Calculated properties

According to r2SCAN+rVV10, the band of the symmetric C-H stretch of CH3 bonded to Si (3 modes per cell) at the reacting site after the step O-H* + SiMe3(NMe2) → O-SiMe3* + HNMe2 on hydroxylated α-quartz SiO₂(101̄0) with 7.6 vicinal Si–OH per nm² (cell area 1.3 nm²) (remark: not checked against measurements; the product may have lower forms) has an infrared intensity I⊥ (per cell, field perpendicular to the surface plane) of 8.7 km/mol.